Crystal & Symmetry & Functional & Result & lab value \\
\hline
α-K₂ZnBr₄ & - & r²SCAN+rVV10 & bulk modulus B 14 GPa & - \\
SrPd₂Sb & Pna2₁ & DFT-r2SCAN & plasma frequency 2.33 eV; Fermi-surface rms average of vF 4.32 ×10⁵ m/s; ρ0λ product 42.4 ×10⁻¹⁶ Ω m²; minimum plasma frequency 1.60 eV; maximum plasma energy ħω_p 3.07 eV; ρ × λ (best axis) 26.2 ×10⁻¹⁶ Ω m² & - \\
Sr3V2O8 & R-3m & DFT-HSE06 & calculated band gap 5.29 eV & optical gap 3.85 eV (rhombohedral, fundamental absorption boundary, optical absorption) \\
Ba₆Sn₂Ge & P6̄2m & DFT-r2SCAN & per-atom electron population of the occupied Ge(4s) states 1.7; EF-referenced center of mass of the occupied Ge 4s partial DOS -7.54 eV; per-atom electron population of the occupied Ge(4p) states 4.3; EF-referenced center of mass of the occupied Ge 4p partial DOS -1.37 eV & - \\